Simulation summary

La15CuO24 (C2)
functional: the study of doping limits (r²SCAN, against HSE06's band edges)
n-type doping limit below the conduction-band bottom: 0.76 eV

NaDySe2 (R-3m)
functional: the study of doping limits (r²SCAN+rVV10, against HSE06's band edges)
n-type doping limit below the conduction-band bottom: -0.48 eV
p-type doping limit above the valence-band top: 0.21 eV
higher doping limit: 0.21 eV

Pb2PoO6 (P-31m)
functional: the study of doping limits (r²SCAN, against HSE06's band edges)
n-type doping limit below the conduction-band bottom: 0.48 eV

ordered RuSe0.25S1.75 (R-3)
functional: the study of doping limits (r²SCAN, against HSE06's band edges)
n-type doping limit below the conduction-band bottom: -1.34 eV
p-type doping limit above the valence-band top: -0.22 eV

CaCd3S4 (Pmn21)
functional: the study of doping limits (r²SCAN+rVV10, against HSE06's band edges)
n-type doping limit below the conduction-band bottom: -0.10 eV

sodium arsenide (Na3As) (P63/mmc)
functional: the study of doping limits (r²SCAN+rVV10, against HSE06's band edges)
n-type doping limit below the conduction-band bottom: -0.93 eV

AgMg2AlTe4 (I-42m)
functional: the study of doping limits (r²SCAN+rVV10, against HSE06's band edges)
n-type doping limit below the conduction-band bottom: 1.08 eV
p-type doping limit above the valence-band top: 0.62 eV

MgZn3TeS3 (Cmc21)
functional: the study of doping limits (r²SCAN+rVV10, against HSE06's band edges)
n-type doping limit below the conduction-band bottom: 0.45 eV
p-type doping limit above the valence-band top: -0.39 eV

Cs2LiSbBr6 (Fm-3m)
functional: the study of doping limits (r²SCAN+rVV10, against HSE06's band edges)
n-type doping limit below the conduction-band bottom: 1.81 eV

Zn2GeSiAs4 (I-4)
functional: the study of doping limits (r²SCAN, against HSE06's band edges)
n-type doping limit below the conduction-band bottom: 0.30 eV
p-type doping limit above the valence-band top: -0.31 eV
lower doping limit: -0.31 eV

Th3ZrNi4Sn4 (P-43m)
functional: the study of doping limits (r²SCAN+rVV10, against HSE06's band edges)
n-type doping limit below the conduction-band bottom: -1.31 eV

Ge3As2P (C2/m)
functional: the study of doping limits (r²SCAN+rVV10, against HSE06's band edges)
n-type doping limit below the conduction-band bottom: 0.12 eV
p-type doping limit above the valence-band top: -0.36 eV

LiP3H2 (Pna21)
functional: the study of doping limits (r²SCAN, against HSE06's band edges)
n-type doping limit below the conduction-band bottom: 0.51 eV
p-type doping limit above the valence-band top: 0.81 eV
lower doping limit: 0.51 eV

ScWN3 (R3c)
functional: the study of doping limits (r²SCAN, against HSE06's band edges)
n-type doping limit below the conduction-band bottom: 0.13 eV
p-type doping limit above the valence-band top: 1.59 eV

CuAu-ordered In0.5Ga0.5Sb (P-4m2)
functional: the study of doping limits (r²SCAN+rVV10, against HSE06's band edges)
n-type doping limit below the conduction-band bottom: -0.55 eV
p-type doping limit above the valence-band top: -0.73 eV

KCu2NbSe4 (Ama2)
functional: the study of doping limits (r²SCAN+rVV10, against HSE06's band edges)
n-type doping limit below the conduction-band bottom: 0.48 eV
p-type doping limit above the valence-band top: -0.20 eV
lower doping limit: -0.20 eV